Mn4 Pd5 Sn4 [P-4m2]; r2SCAN; magnetic moment 1.27 μB per atom
Mg1 O5 Ta3 [P-1]; r2SCAN; magnetic moment 0.00 μB per atom
Ca2YSbO6 [C2/m]; r²SCANh; magnetic moment 0.00 μB per atom
H6 Mg1 Mn1 V1 [F-43m]; r2SCAN; magnetic moment 0.22 μB per atom
Sc2Rh5B2 [Pbam]; r2SCAN; magnetic moment 0.00 μB per atom
Na3TaSe4 [P21]; r²SCAN+rVV10; magnetic moment 0.00 μB per atom
Gd1 Pa1 Pt2 [P21/m]; r2SCAN (remark: the magnetic order is undecided); magnetic moment 1.87 μB per atom
Mn2SiO4 [Fd-3m]; r²SCAN+U; magnetic moment 0.00 μB per atom
copper trifluoride (CuF3) [Im-3]; r2SCAN; magnetic moment 0.00 μB per atom
Ba1 Hg3 S4 [I222]; HSEsol; magnetic moment 0.00 μB per atom
B3 Ce1 [P2/m]; PBE; magnetic moment 0.00 μB per atom
ordered TlI0.5Br0.5 [P4/mmm]; r²SCAN+rVV10; magnetic moment 0.00 μB per atom
CoThV2O8 [I-4m2]; r²SCAN+U (remark: the magnetic order is undecided); magnetic moment 0.25 μB per atom
Cd2 I1 P3 [C2/c]; r²SCAN+rVV10; magnetic moment 0.00 μB per atom
Mn6NiSb6 [P-62m]; r2SCAN; magnetic moment 1.70 μB per atom
Bi2 Co1 La6 [P21/c]; r2SCAN; magnetic moment 0.12 μB per atom